Simulation summary

1. ZrSc2Te4 (No. 11): DFT-PBEsol calculated energy gap 0.00 eV
2. Y2Si2Sb (R-3m): DFT (r2SCAN) formation energy per atom -0.86 eV per atom
3. LaSr2SbS2 (01-12) (No. 164): r²SCAN+rVV10 work function 3.13 eV
4. MoSi7Se8S8 (P1): r²SCAN+rVV10 volume per atom 25.4 Å3/atom
5. perovskite CaCsH3: r²SCAN+rVV10 volume per atom 19.1 Å3/atom
6. MgHfAs2 (R-3m): DFT-PBEsol formation energy per atom -0.77 eV per atom
7. O3-ScNaO2 (No. 166): a fit to the RPA's screening (on r²SCAN's bands) screening wave vector 1.40 Å⁻¹
8. ZnCdMgBi2Br12 (No. 149), Pb atom occupying a Bi lattice site (PbBi): the study of a defect (r²SCAN+rVV10, against HSE06's band edges, with one trapped carrier's self-interaction removed) ΔEf of the defect at midgap under optimal growth conditions for its formation 0.81 eV
9. DyNaO2 (No. 141): r²SCANh (remark: 4f moments left out) total magnetic moment per atom 0.00 μB per atom
10. MoTaC2 (No. 194): DFT (r2SCAN) ρ 11.39 g/cm^3, energy above the convex hull of competing phases 227 meV/atom, cohesive energy per atom 7.40 eV per atom, DOS at the Fermi level 0.46 per eV per atom
11. BeHg20S21 (No. 143): HSEsol volume per atom 24.3 Å3/atom
12. Ni2TiSi2O8 (P21), element: O, u: Ti 3: r²SCAN+U with 3 eV on Ti surface V_O formation energy 3.15 eV